First-principles data

Crystal & Case & Method & Remark & ΔQ in the one-dimensional configuration coordinate diagram (+2/+1) [amu^½ Å] & Largest single-atom relaxation between charge states +2 and +1 [angstrom] \\
\hline
cassiterite (tin dioxide) & sulfur incorporated on the oxygen sublattice, spin-polarized, total moment 0 μB at charge state +2 and 1 μB at charge state +1, not the lowest-energy structure but a metastable one at charge state +2 & hybrid DFT (HSE06) & one charge is never the lowest (negative U) & 7.17 & 0.74 \\